At the r2SCAN+rVV10 shifted to the HSE06 gap level, Cs3Sr2PaS6 in C2/m shows a static index of refraction (electronic only) of 2.06, a high-frequency relative permittivity of 4.24, an index of refraction n for 589 nm light of 2.14, a zero-frequency electronic birefringence Δn(0) of 0.019, a birefringence at a wavelength of 589 nm of 0.025 and an Abbe number (νd) of 16.

According to r2SCAN, BaTaF7 in Pa-3 has an elastic stiffness C11 of 76.6 GPa, an elastic stiffness C12 of 40.2 GPa and an elastic stiffness C44 of 32.9 GPa.

At the r2SCAN+U level, Ac2MgMnO6 in Fm-3m shows an electron occupation of the 3d subshell per manganese atom of 4.8, a centre of gravity of the occupied Mn 3d states with respect to the top of the valence band of -3.53 eV, an electron occupation of the 6d subshell per actinium atom of 1.1, a centre of gravity of the occupied Ac 6d states with respect to the top of the valence band of -2.36 eV, an electron occupation of the 5f subshell per actinium atom of 0.4 and a centre of gravity of the occupied Ac 5f states with respect to the top of the valence band of -2.00 eV.

According to r2SCAN, MnNi3 in I4/mmm has a local magnetic moment on Mn of 3.51 μB. As measured, MnNi3 (Pm-3m) has an ordered moment of 3.18 μB (for Mn, ordered alloy, average Mn moment).

At the r2SCAN+rVV10 shifted to the HSE06 gap level, C8H5NO5 in P21/c shows a static index of refraction (electronic only) of 1.89, a high-frequency relative permittivity of 3.59, an index of refraction n for 589 nm light of 2.02, a zero-frequency electronic birefringence Δn(0) of 0.565, a birefringence at a wavelength of 589 nm of 0.750 and an Abbe number (νd) of 7.2.

At the r2SCAN+rVV10 level, Rb2TlCaCl5 in P4/mmm shows an electron effective mass m* of 0.70 m₀.

According to r2SCAN, PaCoP in P-3m1 has an electron occupation of the 6d subshell per protactinium atom of 3.3, an electron occupation of the 5f subshell per protactinium atom of 1.6, a mean energy of the filled protactinium 5f states measured from the Fermi level of -1.48 eV, an electron occupation of the 3d subshell per cobalt atom of 7.9, a mean energy of the filled cobalt 3d states measured from the Fermi level of -2.03 eV and an electron occupation of the 3p subshell per phosphorus atom of 3.4.

According to r2SCAN, NpFeC2 in Amm2 has a shortest C–C distance of 1.42 Å, a minimum Fe–C interatomic distance of 1.94 Å and a minimum Np–C interatomic distance of 2.62 Å.

According to r2SCAN, ordered Sr0.5Ca0.5TcO4 in I-4 has a magnitude of CQ(Ca) of 0.198 MHz and a position of the highest-frequency peak in the calcium NQR spectrum of 0.042 MHz.

At the r2SCAN+rVV10 level, Tl2(SeO3)3 in P21/c shows a mean atoms-in-molecules (AIM) basin volume for Tl of 15.8 Å3, a mean atoms-in-molecules (AIM) basin volume for Se of 15.5 Å3 and a mean atoms-in-molecules (AIM) basin volume for O of 14.8 Å3.

At the r2SCAN level, La3Y2 in R-3m shows a net magnetization of 0.047 T and a degree of spin polarisation at the Fermi energy of 8 %.

At the r2SCAN level, Sc6Ru5Pt in Cmmm shows a CIE L* of 70, an a* value of -2, a b* of 3 and a chroma C* of 3.